Computed values

Crystal	Case	Theory	Remark	Result
amorphous SiO2 with 4.1 OH per nm²	reaction O-H* + Ru(EtCp)2 → O-Ru(EtCp)* + EtCpH (Ru(EtCp)2 = bis(ethylcyclopentadienyl)ruthenium) at a full inhibitor layer of (dimethylamino)dimethyl(3,3,3-trifluoropropyl)silane (bound by SiMe2(C2H4CF3)(NMe2) + H* → SiC5H10F3* + C2H7N; 2.1 per nm²), 1.45 nm² cell, gas at 10 Pa	transition-state theory on rev-vdW-DF2//r2SCAN+rVV10	not checked against measurements; an unconfirmed saddle; one patch of a glass that a learned potential made; the separated products may be too high; the slab has a lower form; with estimated vibrations	log10 of the net rate per site in s⁻¹ at 150 °C, for this reaction in the absence of competing ones -30.3; log10 of the net rate per site in s⁻¹ at 250 °C, for this reaction in the absence of competing ones -25.2; log10 of the net rate per site in s⁻¹ at 350 °C, for this reaction in the absence of competing ones -21.6
bare W(110)	reaction Zr(NMe2)4 → C8H23N4Zr* + H* (by C-H scission; Zr(NMe2)4 = tetrakis(dimethylamido)zirconium) at a full inhibitor layer of butanethiol (bound by BuSH → C4H9S* + ½ H2; 6.1 per nm²), less one molecule per cell,, 1.48 nm² cell, gas at 10 Pa	transition-state theory on r2SCAN+rVV10	not checked against measurements; from a constrained structure, not a true saddle; the final products' energy is unknown; the reference layer relaxed to a lower form; with estimated vibrations	log10 of the net rate per site in s⁻¹ at 150 °C, for this reaction in the absence of competing ones -45.0; log10 of the net rate per site in s⁻¹ at 250 °C, for this reaction in the absence of competing ones -37.8; log10 of the net rate per site in s⁻¹ at 350 °C, for this reaction in the absence of competing ones -32.8
a-HfO₂ slab with 6.7 surface OH per nm²	reaction O-H* + LaCp3 → O-La(C5H5)2* + CpH (LaCp3 = tris(cyclopentadienyl)lanthanum) at a full inhibitor layer of aniline (bound by aniline + OH* → C6H6N* + H2O; 4.2 per nm²), A = 1.19 nm², P = 10 Pa	transition-state theory on optB88-vdW//r2SCAN+rVV10	not checked against measurements; a surface atom is drawn up, over an unknown barrier; an unconfirmed saddle; one patch of a glass that a learned potential made; with estimated vibrations	log10 of the net rate per site in s⁻¹ at 150 °C, for this reaction in the absence of competing ones -19.0; log10 of the net rate per site in s⁻¹ at 250 °C, for this reaction in the absence of competing ones -15.8; log10 of the net rate per site in s⁻¹ at 350 °C, for this reaction in the absence of competing ones -13.6
pristine Ru(0001)	reaction Ru(tmm)(CO)3 → C7H5O3Ru* + H* (by C-H scission; Ru(tmm)(CO)3 = tricarbonyl(trimethylenemethane)ruthenium) at a full inhibitor layer of butyltrihydroxysilane (bound by Si(nBu)(OH)3 → SiC4H11O3* + ½ H2; 5.1 per nm²), A = 1.57 nm², P = 10 Pa	transition-state theory on r2SCAN+rVV10	not checked against measurements; from a constrained structure, not a true saddle; the final products' energy is unknown; the inhibitors move aside, over an unknown barrier; with estimated vibrations	log10 of the net rate per site in s⁻¹ at 150 °C, for this reaction in the absence of competing ones -40.9; log10 of the net rate per site in s⁻¹ at 250 °C, for this reaction in the absence of competing ones -33.3; log10 of the net rate per site in s⁻¹ at 350 °C, for this reaction in the absence of competing ones -28.1
bare (100) face of TiN	reaction Ru(cymene)(chd) → Ru(chd)* + cymene* (Ru(cymene)(chd) = (1,3-cyclohexadiene)(p-cymene)ruthenium) at a full inhibitor layer of acetylacetone (enol) (bound by Hacac → C5H7O2* + ½ H2; 3.4 per nm²), A = 1.78 nm², P = 10 Pa	transition-state theory on optB88-vdW//r2SCAN+rVV10	not checked against measurements; a structure isn't fully relaxed; a surface atom is drawn up, over an unknown barrier; from a constrained structure, not a true saddle; its electronic state is in doubt; the final products' energy is unknown; the top may be a constrained point on the way into the layer; with estimated vibrations	log10 of the net rate per site in s⁻¹ at 150 °C, for this reaction in the absence of competing ones -80.8; log10 of the net rate per site in s⁻¹ at 250 °C, for this reaction in the absence of competing ones -65.8; log10 of the net rate per site in s⁻¹ at 350 °C, for this reaction in the absence of competing ones -55.6
pristine Cu(111)	reaction Ru(EtCp)2 → Ru(EtCp)* + EtCp* (Ru(EtCp)2 = bis(ethylcyclopentadienyl)ruthenium) at a full inhibitor layer of 1,2,4-triazole (bound by triazole → C2H2N3* + ½ H2; 5.4 per nm²), less one molecule per cell,, A = 1.48 nm², P = 10 Pa	transition-state theory on optB88-vdW//r2SCAN+rVV10	not checked against measurements; a lower path may exist; a product has no bond to the surface, and might desorb; from a constrained structure, not a true saddle; the inhibitors move aside, over an unknown barrier; the product can fall back, so it assumes a further step that takes 1 s; with estimated vibrations	log10 of the net rate per site in s⁻¹ at 150 °C, for this reaction in the absence of competing ones -24.8; log10 of the net rate per site in s⁻¹ at 250 °C, for this reaction in the absence of competing ones -22.5; log10 of the net rate per site in s⁻¹ at 350 °C, for this reaction in the absence of competing ones -20.9
amorphous Al₂O₃ slab terminated by 7.2 F per nm²	reaction F* + MoCl5 → Cl* + MoFCl4 at a full inhibitor layer of aniline (bound by aniline → aniline*; 0.9 per nm²), A = 1.11 nm², P = 10 Pa	transition-state theory on optB88-vdW//r2SCAN+rVV10	not checked against measurements; from a constrained structure, not a true saddle; one patch of a glass that a learned potential made; the products lie above the transition state; the slab has a lower form; with estimated vibrations	log10 of the net rate per site in s⁻¹ at 250 °C, for this reaction in the absence of competing ones 1.9; log10 of the net rate per site in s⁻¹ at 400 °C, for this reaction in the absence of competing ones 1.2; log10 of the net rate per site in s⁻¹ at 550 °C, for this reaction in the absence of competing ones 0.7
pristine Mo(110)	reaction Ru(acac)2(CO)2 → Ru(acac)(CO)2* + acac* (Ru(acac)2(CO)2 = bis(acetylacetonato)dicarbonylruthenium), A = 1.54 nm², P = 10 Pa	transition-state theory on optB88-vdW//r2SCAN+rVV10	r2SCAN+rVV10 missed its lab check on sticking probabilities; a higher saddle may lie on the way; a lower path may exist; a structure isn't fully relaxed; an unconfirmed saddle; the adsorbed molecule has a nearly broken bond; the saddle may be that of another motion; with estimated vibrations	log10 of the net rate per site in s⁻¹ at 150 °C, for this reaction in the absence of competing ones 4.1; log10 of the net rate per site in s⁻¹ at 250 °C, for this reaction in the absence of competing ones 4.1; log10 of the net rate per site in s⁻¹ at 350 °C, for this reaction in the absence of competing ones 4.0; log10 of the net rate per site in s⁻¹ at 450 °C, for this reaction in the absence of competing ones 3.9
pristine Co(0001)	reaction HfCp2Cl2 → C10H9Cl2Hf* + H* (by C-H scission; HfCp2Cl2 = dichlorobis(cyclopentadienyl)hafnium), A = 0.84 nm², P = 10 Pa	transition-state theory on rev-vdW-DF2//r2SCAN+rVV10	this method missed its lab check on sticking probabilities; assumes that the H is carried off; crowded by its periodic images; the adsorbed molecule has a nearly broken bond; with estimated vibrations	log10 of the net rate per site in s⁻¹ at 150 °C, for this reaction in the absence of competing ones 1.9; log10 of the net rate per site in s⁻¹ at 250 °C, for this reaction in the absence of competing ones 3.6; log10 of the net rate per site in s⁻¹ at 350 °C, for this reaction in the absence of competing ones 4.0; log10 of the net rate per site in s⁻¹ at 450 °C, for this reaction in the absence of competing ones 3.8
amorphous Si₃N₄ slab terminated by F (4.3 per nm²) and NH (4.3 per nm²)	reaction Hf(MeCp)2Me(OMe) → Hf(MeCp)2(OMe)* + Me* (opening one of the surface's Si-N bonds; Hf(MeCp)2Me(OMe) = methoxo(methyl)bis(methylcyclopentadienyl)hafnium), A = 1.16 nm², P = 10 Pa	transition-state theory on rev-vdW-DF2//r2SCAN+rVV10	this method missed its lab check on sticking probabilities; its edge-sharing tetrahedra may be unusually reactive; one patch of a glass that a learned potential made; the product can fall back, so it assumes a further step that takes 1 s; the saddle may be that of another motion; the slab has a lower form; with estimated vibrations	log10 of the net rate per site in s⁻¹ at 150 °C, for this reaction in the absence of competing ones -9.3; log10 of the net rate per site in s⁻¹ at 250 °C, for this reaction in the absence of competing ones -8.4; log10 of the net rate per site in s⁻¹ at 350 °C, for this reaction in the absence of competing ones -9.1; log10 of the net rate per site in s⁻¹ at 450 °C, for this reaction in the absence of competing ones -10.2
bare TiC(100)	reaction Hf(NEtMe)4 → Hf(NEtMe)3* + NEtMe* (Hf(NEtMe)4 = tetrakis(ethylmethylamido)hafnium), 1.21 nm² cell, gas at 10 Pa	transition-state theory on r2SCAN+rVV10	this method missed its lab check on sticking probabilities; a higher saddle may lie on the way; crowded by its periodic images; the product can fall back, so it assumes a further step that takes 1 s	log10 of the net rate per site in s⁻¹ at 150 °C, for this reaction in the absence of competing ones -1.4; log10 of the net rate per site in s⁻¹ at 250 °C, for this reaction in the absence of competing ones -0.6; log10 of the net rate per site in s⁻¹ at 350 °C, for this reaction in the absence of competing ones -1.9; log10 of the net rate per site in s⁻¹ at 450 °C, for this reaction in the absence of competing ones -4.1